compound  space group  system  method  remark  result
silicon carbide  F-43m  primary knock-on carbon atom, 184-atom simulation box at 0 K, individual trajectory at recoil energy 22.6 eV, 4 bonded Si neighbours, impulse along [1 0.08 0.09] at 55° to the direction towards one of them, C atom 4.3 Å forward along the recoil axis and 0.5 Å off it  r²SCAN molecular dynamics  -  time of maximum potential energy 30.4 fs; distance of the primary knock-on atom (PKA) from its initial position when the potential energy is highest 2.99 Å; minimum C–C pair separation r_min attained in the simulation box 1.27 Å; minimum C–Si distance reached in the cell 1.43 Å; minimum Si–Si pair separation r_min attained in the simulation box 2.27 Å
MoO2(CH3)Br on Mo(321)  -  -  optB88-vdW//rev-vdW-DF2  the same calculation in rev-vdW-DF2 missed its lab check; some starts fell apart, so it may be short-lived  ΔE_f (vs. Mo(s), HBr(g), CH4(g), H2O(g), H2(g)) -4.95 eV
IGZO  P2/m  defect pair of a substitutional Li impurity at the Zn site and a substitutional Hf impurity at the In site, ordered cation distribution, stable (not metastable) configuration for each charge state  HSE06  not checked against measurements  ΔE_f (q = 0) at a hydrostatic volume change ΔV/V_0 = -1.5% -70 meV; ΔE_f (q = 0) at a hydrostatic volume change ΔV/V_0 = +1.5% 58 meV; change in defect formation energy at -2% biaxial strain in the (001) plane for charge state 0 -20 meV; change in defect formation energy at +2% biaxial strain in the (001) plane for charge state 0 -8 meV; ΔE_f (q = 0) at -1% strain under uniaxial stress along [100] 12 meV; ΔE_f (q = 0) at +1% strain under uniaxial stress along [100] -14 meV
loss of one H atom from adsorbed CH3CH to the Ni(111) surface, leaving CH3C* and H*  -  -  r²SCAN+rVV10//rev-vdW-DF2  not checked against measurements  reaction energy at infinite separation of the adsorbed species -0.53 eV
monoclinic HfO2  P21/c  C on O's site next to a vacancy of O, charge -1, spin 1/2, on the O site with 4 Hf at a mean 2.20 Å and the O site with 3 Hf at a mean 2.08 Å, about C1 symmetry, nucleus: Hf with 5 O at 2.09 to 2.20 Å and 1 C at 2.11 Å, 4.1 Å from the atom with the most spin  r²SCAN on HSE06 geometries  -  site spin magnetisation (Voronoi-cell integration) 0.149 electrons
α-alumina  R-3c  substitutional Zr impurity at the Al site, charge state +1, free-carrier scattering neglected, defect concentration 1 × 10²⁰ cm⁻³  HSE06 (partly with r²SCAN force constants) + T-matrix and Boltzmann transport  the same calculation in r2SCAN missed its lab check on dopants that give free carriers; the defect's scattering is probably a little low  κ_L (⊥ c, 300 K) 27.6 W/mK; phonon thermal conductivity parallel to the c-axis at T = 300 K 28.0 W/mK
a-Si3N4 slab terminated by NH2 (4.3 nm⁻²) and NH (4.3 nm⁻²)  -  reaction N-H* + RuCp2 → N-Ru(C5H5)* + CpH (RuCp2 = bis(cyclopentadienyl)ruthenium) at a full inhibitor layer of butanal (bound by butanal → C4H8O*; 0.9 per nm²), simulation cell cross-section 1.16 nm²  r²SCAN+rVV10  one patch of a glass that a learned potential made; the slab has a lower form  partial charge of the reacting N atom at the transition state from Bader analysis -1.64 e; partial charge of the reacting H atom at the transition state from Bader analysis 0.29 e; partial charge of the reacting Ru atom at the transition state from Bader analysis 0.80 e; partial charge of the reacting C atom at the transition state from Bader analysis -0.15 e
Ge dangling bond backed by two O and one Ge near the GeO2/Ge(001) interface (model 2)  -  1.1 Å into the amorphous GeO2 from interface 1, total charge 0, reaction: Ge• + H2 → Ge-H + H  HISS + transition-state theory with a kT/h prefactor  one path at one site in one model; not checked against measurements  base-10 logarithm of the zero-point-corrected forward rate in s⁻¹ at 125 °C -0.1; base-10 logarithm of the zero-point-corrected forward rate in s⁻¹ at 400 °C 5.5
amorphous In-Ga-Zn oxide (In:Ga:Zn = 1:3:6)  -  Zn atom (bonded to 3 O; to 4 O without the defect; 2.89 Å from the defect) at interstitial H (charge +1; as a hydroxyl; nearest metals Zn at 2.4 Å, Zn at 2.5 Å, Zn at 2.6 Å, Zn at 2.8 Å and Zn at 2.9 Å)  LAK on r²SCAN geometries  such values missed their lab check; a learned potential made the glass; includes a lasting rearrangement of the glass  C_Q (e²qQ/h) of ⁶⁷Zn 55.4 MHz
non-crystalline In–Ga–Zn oxide with [In]:[Ga]:[Zn] = 4:1:1  -  O atom (bonded to 4 In; to 3 In without the defect; 2.35 Å from the defect) at interstitial H (charge -1; as a hydroxyl; nearest metals In at 2.4 Å, In at 2.5 Å, In at 2.8 Å, In at 2.9 Å and In at 2.9 Å)  r²SCAN  such values missed their lab check; a learned potential made the glass; it may ionize in a larger cell; metals trap two of the electrons, and in HSE06 such forms are almost never as stable as charge +1; includes a lasting rearrangement of the glass  oxygen-17 quadrupolar coupling C_Q -1.23 MHz; asymmetry parameter of the nuclear quadrupole interaction 0.38
α-quartz silica  -  defect pair of a substitutional Ga impurity at the Si site and a substitutional B impurity at the Si site, charge -1, spin 1/2, about C1 symmetry, nucleus: Si with 4 O at 1.60 to 1.63 Å, 3.17 Å from the atom with the most spin  r²SCAN on HSE06 geometries  the isotropic part lacks core polarization  isotropic ²⁹Si hyperfine parameter A_iso 3.20 MHz; ²⁹Si anisotropic HFCC A_aniso (A∥ = A_iso + 2A_aniso) -0.50 MHz
reaction CN* → C* + N* on Al-terminated θ-CuAl2(001)  -  -  harmonic transition-state theory on rev-vdW-DF2  this method missed its lab check on barriers; the surface itself rearranges  log10(k_f/s⁻¹) at 200 °C -2.2; log10(k_f/s⁻¹) at 300 °C 0.4; log10(k_f/s⁻¹) at 400 °C 2.2; 300 °C reverse rate constant per site at unit coverages, log10(k/s⁻¹) -6.3